Computed values

| Crystal | System | Theory | Remark | Segregation energy from the film's middle (negative if favorable) [eV per Sm] |
|---|---|---|---|---|
| substrate-free HfO2 film 6 cation layers thick, cut parallel to the (101) plane of the tetragonal P42/nmc crystal | planes indexed in a 3.6 Å × 3.6 Å × 5.2 Å cell, no surface passivation, 2 substitutional Sm (Hf site, 2nd cation layer) and 1 vacant O site per 45 Å² cell | one-shot HSE06 on r²SCAN+rVV10 orbitals and geometries | the same calculation in r2SCAN+rVV10 missed its lab check; the doped film is only metastable; the doped film is only metastable with the dopants in the middle | -0.513 |